Simulation summary

Task: estimate the PBE result for In4Al3P3As4 (space group R3m) (remark: doubtful: the gap is so narrow that the bands may be inverted).
Answer: hole mass (harmonic mean over directions) 0.108 m_e

Q: What does rSCAN give for Al3As2Sb (space group Imm2) (remark: doubtful)?
A: The hole mass (harmonic mean over directions) is 0.235 m_e.

Task: estimate the r²SCAN+rVV10 result for MgZnSi2N4 (space group Pc) (at 5 GPa).
Answer: hole mass (harmonic mean over directions) 1.117 m_e

Task: estimate the PBE result for α-calcium pentafluoroaluminate (remark: doubtful).
Answer: hole mass (harmonic mean over directions) 5.046 m_e

Task: estimate the LDA result for 1T-hafnium disulphide (space group P-3m1) (+2% uniaxial strain along [1-100]).
Answer: hole mass (harmonic mean over directions) 0.629 m_e

Task: estimate the SCAN result for a sheet of WMoSe4 (+1% biaxial strain in its plane).
Answer: hole mass (harmonic mean over directions) 0.485 m_e

Q: What does revPBE give for Li8Te3O (space group Pm-3m)?
A: The hole mass (harmonic mean over directions) is 0.643 m_e.

Task: estimate the PBE result for beta-germanium(IV) nitride (+0.75% uniaxial strain along [1-100]) (remark: doubtful).
Answer: hole mass (harmonic mean over directions) 6.155 m_e

Q: What does PBEsol give for ordered ZnSe0.8Te0.2 (space group I-4m2) (+3% shear strain between [110] and [001])?
A: The hole mass (harmonic mean over directions) is 0.231 m_e, the energy relative to the unstrained cell is 2.460 meV/atom and the shear stress is 1.111 GPa.

Task: estimate the LDA result for HgZn5Te6 (space group Pm).
Answer: hole mass (harmonic mean over directions) 0.157 m_e

Q: What does r²SCAN+rVV10 give for InScZnO4 (space group R3m)?
A: The hole mass (harmonic mean over directions) is 1.883 m_e.

Task: estimate the WC result for WCr3O12 (space group Pm).
Answer: hole mass (harmonic mean over directions) 2.338 m_e

Q: What does r²SCAN give for rock-salt CaS (space group Fm-3m) (+1.5% biaxial strain in the (001) plane, other dimensions held)?
A: The hole mass (harmonic mean over directions) is 0.537 m_e.

Task: estimate the r²SCAN result for In2GaAlP4 (space group P-4m2).
Answer: hole mass (harmonic mean over directions) 0.244 m_e

Task: estimate the PBE+D3 result for InGaAlAs3 (space group Cm) (remark: doubtful: the gap is so narrow that the bands may be inverted).
Answer: hole mass (harmonic mean over directions) 0.078 m_e

Q: What does PBEsol give for an atomically thin sheet of In6Se5S (+1% uniaxial strain along a shortest lattice vector) (remark: doubtful)?
A: The hole mass (harmonic mean over directions) is 3.705 m_e.

Q: What does PBEsol give for HgSO4 (space group F-43m) (at 6 GPa)?
A: The hole mass (harmonic mean over directions) is 4.501 m_e.

Task: estimate the r²SCAN result for K6ZnSe4 (space group P63mc) (+1.5% biaxial strain in the (0001) plane).
Answer: hole mass (harmonic mean over directions) 1.077 m_e, energy relative to the unstrained cell 1.678 meV/atom and mean in-plane stress, positive in tension 0.581 GPa

Task: estimate the PBEsol result for Mg3Al2N4 (space group C2/c).
Answer: hole mass (harmonic mean over directions) 0.742 m_e

Task: estimate the PBEsol result for Cu2InAlO4 (space group P2/m).
Answer: hole mass (harmonic mean over directions) 1.127 m_e, shear modulus (Hill average) 54.74 GPa, Young's modulus (Hill average) 146.9 GPa, Poisson's ratio (Hill average) 0.342 and longitudinal speed of sound in a polycrystal 6.229 km/s

Q: What does optB88-vdW give for Ag2TaNbO6 (space group R-3)?
A: The hole mass (harmonic mean over directions) is 1.839 m_e.

Q: What does PBEsol give for Hf3SiO8 (space group Pmm2) (remark: doubtful)?
A: The hole mass (harmonic mean over directions) is 1.303 m_e.

Q: What does PW91 give for PbGeSSe (space group Pmc2_1) (-1.5% biaxial strain in the (010) plane, other dimensions held)?
A: The hole mass (harmonic mean over directions) is 0.996 m_e.

Task: estimate the r²SCAN result for NaGaSe2 (space group I-42d).
Answer: hole mass (harmonic mean over directions) 0.519 m_e